Computed values

Compound & System & Functional & Remark & Change in energy once the other metal atoms can change sites [eV] \\
\hline
α-phase AlF$_3$(11$\bar{2}$0) & vacancy left by removing a top Al atom (originally bonded to 5 F) and 3 F, cell area 1.39 nm² & ωB97M-V//r2SCAN+rVV10 & not checked against measurements & -0.92 \\
(110) CuCl surface & vacancy left by removing a top Cu atom (originally bonded to 3 Cl) and 1 Cl, cell area 1.60 nm² & HSE06-D3(BJ)//r2SCAN+rVV10 & not checked against measurements; the whole slab distorted, so it may not be the real surface & -0.20 \\